Computed values

We ran PBEsol on Sn₆SiO₈ in F-43m, No. 216 and found that its formation energy per atom is -1.63 eV per atom.
We ran PBEsol on YIn₃AlN₅ (yttrium indium aluminum nitride) in Imm2, No. 44 and found that its formation energy per atom is -0.51 eV per atom.
We ran PBEsol on Ag2InGa4 in C2/m and found that its formation energy per atom is 0.03 eV per atom.
We ran RPA@r2SCAN on GaBP₂ in P-4m2, No. 115 and found that its formation energy per atom is -0.29 eV per atom.
When intermetallic Co₃Ag₂Cu₂ in I4mm, No. 107 is calculated with LDA (remark: doubtful: it includes the strain energy of another functional's geometry), the formation energy per atom is 0.30 eV per atom.
We ran r2SCAN on Co3Zn2Si in P-3m1 and found that its formation energy per atom is -0.16 eV per atom.
We ran PET-OMat-S+D3(BJ) (machine-learned potential) on C₈H₅ClAs₄ in P-1, No. 2 (remark: doubtful: it relaxed to a cell whose proportions differ from the given one's by over 8%) and found that its formation energy per atom is 0.35 eV per atom.
When V5Ru2Fe in I4/mmm is calculated with MACE-MPA-0 (machine-learned potential), the formation energy per atom is -0.26 eV per atom.
When MnTe2 in Fd-3m is calculated with r2SCAN+rVV10, the formation energy per atom is -0.40 eV per atom. In experiments on MnTe2 (Pa-3), the formation enthalpy is -30 kcal/mol (298 K).
When Ni₂NbGe₂ (nickel niobium germanide) in I4/mmm, No. 139 is calculated with r2SCAN, the formation energy per atom is -0.26 eV per atom.
When Ga₄In₃P₆As in Cm, No. 8 is calculated with LDA (remark: doubtful: it includes the strain energy of another functional's geometry), the formation energy per atom is -0.29 eV per atom.
When HfTi₃Si₄ (hafnium titanium silicide) in Pmmm, No. 47 is calculated with SCAN (remark: doubtful: it includes the strain energy of another functional's geometry), the formation energy per atom is -0.49 eV per atom.
When intermetallic Rb₂CdPb in Cmcm, No. 63 is calculated with PBEsol, the formation energy per atom is -0.15 eV per atom.
We ran r2SCAN on La₂YSnSb (lanthanum yttrium tin antimonide) in Pmc2₁, No. 26 and found that its formation energy per atom is -1.07 eV per atom.
We ran MACE-MPA-0 (machine-learned potential) on intermetallic RuIn₂ in Fddd, No. 70 and found that its formation energy per atom is 0.08 eV per atom.
We ran PET-MAD-S 1.6 (machine-learned potential) on ZnSnSe in P3m1 and found that its formation energy per atom is -0.17 eV per atom.
We ran HSE06 on intermetallic BaHgPb in P6₃/mmc, No. 194 (remark: doubtful: it includes the strain energy of another functional's geometry) and found that its formation energy per atom is -0.60 eV per atom.
When intermetallic Au₆Cd in R-3, No. 148 is calculated with OFR2 (remark: doubtful: it includes the strain energy of another functional's geometry), the formation energy per atom is -0.04 eV per atom.
When Au₂Te₂Se in C2/m, No. 12 is calculated with HSE06 (remark: doubtful: it includes the strain energy of another functional's geometry), the formation energy per atom is 0.06 eV per atom.
We ran HSE06 on intermetallic Sc₂TaFe₂ in Cmmm, No. 65 and found that its formation energy per atom is 0.22 eV per atom.
We ran PET-MAD-S 1.6 (machine-learned potential) on ZnLi₂SiS₄ in I-4, No. 82 and found that its formation energy per atom is -1.21 eV per atom.
When NbWSe₄ (niobium tungsten selenide) in Pm, No. 6 is calculated with HSE06+D3(BJ), the formation energy per atom is -0.79 eV per atom.
We ran HSE06 on NaAg3TiTe4 in P-43m (remark: doubtful: it includes the strain energy of another functional's geometry) and found that its formation energy per atom is -0.58 eV per atom.
When CaRb₂Br₂I₂ in I4/mmm, No. 139 is calculated with PET-MAD-S 1.6 (machine-learned potential), the formation energy per atom is -2.12 eV per atom.
When intermetallic Cd₃PdGa₃Sn₂ in P-62m, No. 189 is calculated with r2SCAN, the formation energy per atom is -0.02 eV per atom.
When InAlPAs in P3m1 is calculated with SCAN+rVV10, the formation energy per atom is -0.43 eV per atom.
We ran r2SCAN on In2B4N3As3 in Amm2 (remark: doubtful: it includes the strain energy of another functional's geometry) and found that its formation energy per atom is 0.35 eV per atom.
When Mg3La3Pt2Zn in P-62m is calculated with PET-OMat-S (machine-learned potential), the formation energy per atom is -0.69 eV per atom.
When C₂₀F₁₈N₄ in P-1, No. 2 is calculated with r2SCAN+D3(BJ), the formation energy per atom is -0.81 eV per atom.
We ran PET-OMAD-S (machine-learned potential) on GaIn₂PAs₂ in Pm, No. 6 and found that its formation energy per atom is -0.22 eV per atom.
We ran SevenNet-l3i5 (machine-learned potential) on intermetallic TiCu₂Al in Pm-3m, No. 221 and found that its formation energy per atom is -0.24 eV per atom.
We ran PET-OMat-S (machine-learned potential) on LaRu4Sb12 in Im-3 and found that its formation energy per atom is -0.34 eV per atom.